DFT results

According to r2SCAN+rVV10, IrSbS in #31 has a density ρ of 9.97 g/cm³ and a cohesive energy E$_{c}$ of 5.04 eV per atom. Experimentally, IrSbS (tolovkite, P213) has a density of 10.5 g/cm³.

According to DFT (r2SCAN), Pd$_{2}$P$_{3}$S in #2 has a density ρ of 5.38 g/cm³ and a cohesive energy E$_{c}$ of 4.03 eV per atom.

At the r2SCAN+D4 level, SiICl in #11 shows a density ρ of 3.17 g/cm³ and an E$_{hull}$ (compound itself excluded from the hull) of 64 meV per atom.

According to DFT (r2SCAN), LiRh$_{3}$ in #187 has a density ρ of 9.60 g/cm³, an E$_{hull}$ (compound itself excluded from the hull) of 123 meV per atom, a cohesive energy E$_{c}$ of 4.49 eV per atom and a density of states at the Fermi level of 1.13 per eV per atom.

At the DFT (r2SCAN) level, LiZrAs in Pnma shows a density ρ of 5.68 g/cm³, a cohesive energy E$_{c}$ of 4.35 eV per atom and a density of states at the Fermi level of 0.337 per eV per atom.

According to r2SCAN+rVV10, Rb2CaCl4 in I4/mmm has a density ρ of 2.56 g/cm³, an E$_{hull}$ (compound itself excluded from the hull) of 25 meV per atom and a cohesive energy E$_{c}$ of 3.82 eV per atom.

According to DFT (PBEsol), MgAgCd in #107 has a density ρ of 7.31 g/cm³ and a density of states at the Fermi level of 0.26 per eV per atom.

At the DFT (r2SCAN) level, Ge$_{3}$TeI$_{2}$Br$_{2}$ in #5 shows a density ρ of 4.71 g/cm³, an E$_{hull}$ (compound itself excluded from the hull) of 40 meV per atom and a cohesive energy E$_{c}$ of 2.70 eV per atom.

At the DFT (r2SCAN) level, Li$_{5}$Pt$_{3}$B in #189 shows a density ρ of 9.29 g/cm³, an E$_{hull}$ (compound itself excluded from the hull) of 25 meV per atom, a cohesive energy E$_{c}$ of 4.00 eV per atom and a density of states at the Fermi level of 0.20 per eV per atom.

According to DFT (r2SCAN), YTeCl in P4/nmm has a density ρ of 5.46 g/cm³, an E$_{hull}$ (compound itself excluded from the hull) of 67 meV per atom and a cohesive energy E$_{c}$ of 4.61 eV per atom.

At the DFT (r2SCAN) level, LiBi(CO$_{3}$)$_{2}$ in #148 shows a density ρ of 5.09 g/cm³, an E$_{hull}$ (compound itself excluded from the hull) of 0 meV per atom and a cohesive energy E$_{c}$ of 5.22 eV per atom.

At the r2SCAN+rVV10 level, BaSrNH in #186 shows a density ρ of 4.76 g/cm³ and a cohesive energy E$_{c}$ of 3.60 eV per atom.

According to DFT (r2SCAN), ordered Sr$_{0.5}$Ca$_{0.5}$Cu$_{2}$O$_{2}$ in #119 has a density ρ of 5.34 g/cm³, an E$_{hull}$ (compound itself excluded from the hull) of 56 meV per atom and a cohesive energy E$_{c}$ of 4.61 eV per atom.

At the r2SCAN+D4 level, CuNb$_{2}$Se$_{4}$ in #156 shows a density ρ of 6.57 g/cm³, an E$_{hull}$ (compound itself excluded from the hull) of 35 meV per atom and a density of states at the Fermi level of 0.42 per eV per atom.

According to r2SCAN+rVV10, AsSeI in #14 has a density ρ of 5.17 g/cm³, an E$_{hull}$ (compound itself excluded from the hull) of -21 meV per atom and a cohesive energy E$_{c}$ of 2.59 eV per atom.

According to DFT (r2SCAN), CsC$_{8}$ in #191 has a density ρ of 2.96 g/cm³, an E$_{hull}$ (compound itself excluded from the hull) of 5 meV per atom, a cohesive energy E$_{c}$ of 6.92 eV per atom and a density of states at the Fermi level of 0.22 per eV per atom.

According to r2SCAN+rVV10, PdAgRb₂I₅ in P4/mmm has a density ρ of 4.74 g/cm³, an E$_{hull}$ (compound itself excluded from the hull) of 58 meV per atom and a cohesive energy E$_{c}$ of 2.70 eV per atom.

At the DFT (r2SCAN) level, CsHF$_{2}$ in #31 shows a density ρ of 3.67 g/cm³, an E$_{hull}$ (compound itself excluded from the hull) of 22 meV per atom and a cohesive energy E$_{c}$ of 3.58 eV per atom. Experiment gives CsHF2 (tetragonal, I4/mcm) a density of 3.86 g/cm³ (298 K).

At the r2SCAN+rVV10 level, Ca$_{3}$UAs$_{4}$ in #139 shows a density ρ of 5.43 g/cm³ and a cohesive energy E$_{c}$ of 4.31 eV per atom.

At the DFT (PBEsol) level, RhBe$_{2}$ in #139 shows a density ρ of 6.87 g/cm³ and a density of states at the Fermi level of 0.20 per eV per atom. Experimentally, RhBe2 (phase not stated) has a density of 6.775 g/cm³ (X-ray density).

According to DFT (r2SCAN), CsTaO$_{2}$(OH)$_{2}$ in #40 has a density ρ of 6.43 g/cm³ and a cohesive energy E$_{c}$ of 5.20 eV per atom.

According to r2SCAN+rVV10, CsCdSb in #194 has a density ρ of 5.12 g/cm³ and a cohesive energy E$_{c}$ of 2.15 eV per atom.

According to r2SCAN+rVV10, CsSn$_{2}$SbS$_{4}$ in #166 has a density ρ of 4.81 g/cm³ and a cohesive energy E$_{c}$ of 3.47 eV per atom.

At the DFT (r2SCAN) level, LaPdGe in #109 shows a density ρ of 7.60 g/cm³, an E$_{hull}$ (compound itself excluded from the hull) of 7 meV per atom, a cohesive energy E$_{c}$ of 4.98 eV per atom and a density of states at the Fermi level of 0.55 per eV per atom.

According to DFT (r2SCAN), NaCa$_{2}$Pt$_{2}$ in #71 has a density ρ of 7.20 g/cm³, an E$_{hull}$ (compound itself excluded from the hull) of 60 meV per atom, a cohesive energy E$_{c}$ of 4.04 eV per atom and a density of states at the Fermi level of 0.29 per eV per atom.

According to DFT (r2SCAN), SmMo$_{2}$Si$_{2}$C in #123 has a density ρ of 7.17 g/cm³, an E$_{hull}$ (compound itself excluded from the hull) of 22 meV per atom and a density of states at the Fermi level of 0.46 per eV per atom.

At the DFT (r2SCAN) level, LiPd$_{2}$Al in #123 shows a density ρ of 7.59 g/cm³, a cohesive energy E$_{c}$ of 4.10 eV per atom and a density of states at the Fermi level of 0.276 per eV per atom.

At the r2SCAN+rVV10 level, HfTe in P-6m2 shows a density ρ of 10.97 g/cm³, an E$_{hull}$ (compound itself excluded from the hull) of 9 meV per atom, a cohesive energy E$_{c}$ of 5.41 eV per atom and a density of states at the Fermi level of 0.09 per eV per atom.

At the r2SCAN+rVV10 level, KScSe$_{2}$ in #166 shows a density ρ of 3.91 g/cm³, an E$_{hull}$ (compound itself excluded from the hull) of -141 meV per atom and a cohesive energy E$_{c}$ of 4.53 eV per atom.

According to DFT (PBEsol), ScTiN in #166 has a density ρ of 4.31 g/cm³ and a density of states at the Fermi level of 0.66 per eV per atom.

At the DFT (r2SCAN) level, Li$_{2}$PbSiO$_{4}$ in #121 shows a density ρ of 5.66 g/cm³, an E$_{hull}$ (compound itself excluded from the hull) of 40 meV per atom and a cohesive energy E$_{c}$ of 5.07 eV per atom.

According to r2SCAN+rVV10, Li$_{4}$ZnSi$_{3}$ in #156 has a density ρ of 2.41 g/cm³, a cohesive energy E$_{c}$ of 2.98 eV per atom and a density of states at the Fermi level of 0.207 per eV per atom.